With GGA-PBEsol, we obtain for Sr-site La (La(Sr)) (next to 6 Ba and 8 Sr) in Ba₃Sr₄ (I4/mmm) (1 in 20) a density of states within about 0.4 eV of the Fermi level of 1.410 states/eV per atom.

With HSE03, we obtain for a neutral Ca-on-Al antisite in CaMg8Al4 (C2/m) (26-atom cell) a density of states within about 0.4 eV of the Fermi level of 0.373 states/eV per atom.

Calculations on Zr₃Pd₃Zn₂Al (Amm2) with r2SCAN meta-GGA yield a density of states within about 0.4 eV of the Fermi level of 0.612 states/eV per atom.

Calculations on Se-site Sb (Sb(Se)) (next to 3 Cu and 1 Si) in Cu₂SiSe₃ (Imm2) (1 in 15) with HSE06 hybrid DFT yield a density of states within about 0.4 eV of the Fermi level of 0.105 states/eV per atom.

Calculations on Ca₃Au₉Sn₂ (C2/m) with r²SCAN+D3(BJ) yield a density of states within about 0.4 eV of the Fermi level of 0.352 states/eV per atom.

With vdW-DF-cx, we obtain for Ru substituting for Ir in LiSr3IrO6 (R-3c) (1 in 4) a density of states within about 0.4 eV of the Fermi level of 0.364 states/eV per atom, a spin polarisation near the Fermi level of -34.30 %, a net spin moment of the cell of 8.957 μB and a largest spin moment on one atom of 1.773 μB.

Calculations on ScTiIrNi (F4̄3m) with optB86b-vdW yield a density of states within about 0.4 eV of the Fermi level of 0.905 states/eV per atom.

With TPSS, we obtain for Mg₂NiS₃O (Amm2) a density of states within about 0.4 eV of the Fermi level of 0.270 states/eV per atom.

With r2SCAN meta-GGA, we obtain for a neutral Pd monovacancy (V(Pd)) (site 2 of 5) in Mg₃Pd₁₂Al (P4/mmm) (32-atom cell) a density of states within about 0.4 eV of the Fermi level of 0.748 states/eV per atom.

With r²SCAN+SOC, we obtain for Sn-site Cd (Cd(Sn)) (5-fold site) in Ba₂Ag₄InSn₃ (C222) (1 in 9) a density of states within about 0.4 eV of the Fermi level of 0.469 states/eV per atom.

Calculations on Mg₂PdGa₈ (P4/mmm) with mBEEF yield a density of states within about 0.4 eV of the Fermi level of 0.342 states/eV per atom.

With r²SCAN+SOC, we obtain for Ti-site Mo (Mo(Ti)) in Cr3Si-type Ti₃Pt (1 in 24) a density of states within about 0.4 eV of the Fermi level of 1.078 states/eV per atom.

With GGA-PBEsol, we obtain for Ge-site Ga (Ga(Ge)) in Cu₂GeSSe₂ (Cm) (1 in 5) a density of states within about 0.4 eV of the Fermi level of 0.257 states/eV per atom.

With GGA-PBEsol, we obtain for a neutral Nb monovacancy (V(Nb)) (site 2 of 3) in Nb₃Mo₄ (R3m) (28-atom cell) a density of states within about 0.4 eV of the Fermi level of 0.691 states/eV per atom.

With mBEEF, we obtain for a neutral Mo-on-Cr antisite (Mo(Cr)) in Mo₇Cr (R3̄m) (32-atom cell) a density of states within about 0.4 eV of the Fermi level of 0.655 states/eV per atom.

With HSE06 hybrid DFT, we obtain for Sb-site Sn (Sn(Sb)) in Ni₂AuInSb (P3m1) (1 in 6) a density of states within about 0.4 eV of the Fermi level of 0.336 states/eV per atom.

With HSE06 hybrid DFT, we obtain for a neutral Zr monovacancy (V(Zr)) in ZrTi₅C₆ (P4/mmm) (48-atom cell) a density of states within about 0.4 eV of the Fermi level of 0.147 states/eV per atom.

Calculations on neutral O in an interstitial position (Oᵢ) in palladium sulfide (P3̄m1) (under +2% of biaxial strain in the (0001) plane, 36-atom cell) with TPSS yield a density of states within about 0.4 eV of the Fermi level of 0.547 states/eV per atom.

With HSE06 hybrid DFT, we obtain for Y-site La (La(Y)) (8-fold site) in Mn5Si3-type Y₅Si₃ (1 in 20) a density of states within about 0.4 eV of the Fermi level of 0.446 states/eV per atom.

Calculations on Li substituting for Ga in CaRh3GaGe (P-6m2) (1 in 6) with r²SCAN+rVV10 yield a density of states within about 0.4 eV of the Fermi level of 0.472 states/eV per atom.

Calculations on Ir₅Rh (Amm2) with HSE06 hybrid DFT yield a density of states within about 0.4 eV of the Fermi level of 0.973 states/eV per atom.

Calculations on Ni-site Mn (Mn(Ni)) (next to 2 In, 8 Ni and 2 Ta) in TaNi₆In (P4/mmm) (1 in 24) with GGA-PBEsol yield a density of states within about 0.4 eV of the Fermi level of 0.486 states/eV per atom, a spin polarisation near the Fermi level of -24.12 %, a net spin moment of the cell of 3.245 μB and a largest spin moment on one atom of 2.746 μB.

With HSE06 hybrid DFT, we obtain for a neutral Zr monovacancy (V(Zr)) (4-fold site) in Zr₆SnBi₂ (P31m) (27-atom cell) a density of states within about 0.4 eV of the Fermi level of 0.471 states/eV per atom.

Calculations on a neutral O monovacancy (V(O)) (next to 2 Cu and 4 Mg) in Mg₆CuGaO₈ (P4/mmm) (32-atom cell) with r2SCAN meta-GGA yield a density of states within about 0.4 eV of the Fermi level of 0.001 states/eV per atom.